DFT-HSE06 gives F on O's site in amorphous In-Zn oxide (In:Zn = 1:3) (mean over sites) (remark: a learned potential made the glass; not checked against measurements; the sites that gave a value needn't be typical) a reaction energy ΔE for V_O (charge 0) + ½F2 → filled site (charge +1) with EF at the conduction band minimum (negative if favourable) of -4.57 eV and a reaction energy ΔE for V_O (charge +2) + ½F2 → filled site (charge +1) with EF at the conduction band minimum (negative if favourable) of -4.12 eV. DFT-HSE06 predicts that substitutional N at the O site in a-InGaZnO with In:Ga:Zn = 4:1:1 (O site originally coordinated by four In atoms at 2.12, 2.15, 2.17 and 2.20 Å) (remark: a learned potential made the glass; not checked against measurements, and a related check on crystals missed; one site in one model) has a reaction energy ΔE for V_O (charge 0) + ½N2 → filled site (charge -1) with EF at the conduction band minimum (negative if favourable) of 0.54 eV and a reaction energy ΔE for V_O (charge +2) + ½N2 → filled site (charge -1) with EF at the conduction band minimum (negative if favourable) of 1.84 eV. DFT-HSE06 gives substitutional F at the O site in a-InGaZnO with In:Ga:Zn = 1:2:1 (site average) (remark: a learned potential made the glass; not checked against measurements; the sites that gave a value needn't be typical) a reaction energy ΔE for V_O (charge 0) + ½F2 → filled site (charge +1) with EF at the conduction band minimum (negative if favourable) of -4.31 eV and a reaction energy ΔE for V_O (charge +2) + ½F2 → filled site (charge +1) with EF at the conduction band minimum (negative if favourable) of -4.65 eV. DD-PBE0 predicts that F on O's site in amorphous Ga2O3 (at an O site originally bonded to Ga at 1.82 Å, Ga at 1.87 Å, Ga at 2.16 Å) (remark: a learned potential made the glass; not checked against measurements; one site in one model) has a reaction energy ΔE for V_O (charge 0) + ½F2 → filled site (charge +1) with EF at the conduction band minimum (negative if favourable) of -3.31 eV and a reaction energy ΔE for V_O (charge +2) + ½F2 → filled site (charge +1) with EF at the conduction band minimum (negative if favourable) of -5.65 eV.